formula & system & functional & closest Ta-Ru approach [Å] & q_Bader(Ta solute) [e] & segregation-induced normal expansion of the grain boundary, relative to the undecorated boundary [Å] \\
\hline
Ta guest atoms at the symmetric (11-21)[1-100] tilt boundary of hcp Ru & substituting for Ru, 2.39 solute atoms per nm² & r²SCAN & 2.53 & 1.40 & 0.04 \\